Formula	System	Functional	Remark	Ground-state charge for an electron chemical potential at the VBM of monolayer MoS2 [e]	Charge state with the lowest formation energy for EF at the CBM of ML MoS2 [e]
an S vacancy with added F near the interface of amorphous HfO2 on monolayer MoS2	1.5 Å into the monolayer MoS2 from interface 1	TASK	one site in one model; shallow levels aren't counted	1	0.00
(V_O + 2H) defect near the interface of amorphous Al2O3 with a MoS2 monolayer	1.5 Å into the amorphous Al2O3 from interface 1	r²SCAN+rVV10	one site in one model; shallow levels aren't counted; the passivant doesn't stay bonded at the defect; includes a wider rearrangement of the stack	4	2